First-principles data

Formula, Space group, Case, Theory, Result
Sr4CrMoO8, "C2/m, monoclinic", temp. 600 K, r²SCAN+U, a-axis phonon thermal conductivity κph 3.1 W/(m K); lattice thermal conductivity κl in the b direction 2.6 W/(m K); lattice thermal conductivity along the c axis 3.0 W/(m K)
GaAl3N4, "Pmn2_1, orthorhombic", CB electrons, HSE06 + SOC, (S²σ/τ)_max at T = 300 K 2.2 ×10¹⁰ W/(m K² s); (S²σ/τ)_max at T = 600 K 6.2 ×10¹⁰ W/(m K² s); (S²σ/τ)_max at T = 900 K 11 ×10¹⁰ W/(m K² s)